Calculated properties

According to r²SCAN, Mo5Si3 (I4/mcm) (W5Si3 structure, under uniaxial tensile stress along [100]) has a lateral strain in the [010] direction at 15% elongation of -4.3 %, a lateral strain in the [010] direction at 17.5% elongation of -5.0 %, a lateral strain in the [010] direction at 20% elongation of -5.7 % and a lateral strain in the [010] direction at 22.5% elongation of -6.4 %. According to r²SCAN, CuI (F-43m) (under [110] uniaxial tensile stress) has a lateral strain in the [001] direction at 15% elongation of -11.5 %. According to r²SCAN, RhSi (P213) (B20 structure, relaxed tension in the [111] direction) has a lateral strain in the [2-1-1] direction at 15% elongation of -3.9 %, a lateral strain in the [2-1-1] direction at 17.5% elongation of -4.5 %, a lateral strain in the [2-1-1] direction at 20% elongation of -5.3 %, a lateral strain in the [2-1-1] direction at 22.5% elongation of -6.1 % and a lateral strain in the [2-1-1] direction at 25% elongation of -6.9 %. According to GGA-PBEsol, Co (P63/mmc) (under a constant hydrostatic pressure of 4 GPa, in tension along [0001], other stresses relaxed, stress and strain counted from the hydrostatic state) has a lateral strain in the [2-1-10] direction at 1% elongation of -0.2 %, a lateral strain in the [2-1-10] direction at 2.5% elongation of -0.5 %, a lateral strain in the [2-1-10] direction at 5% elongation of -1.0 %, a lateral strain in the [2-1-10] direction at 7.5% elongation of -1.4 % and a lateral strain in the [2-1-10] direction at 10% elongation of -1.7 %.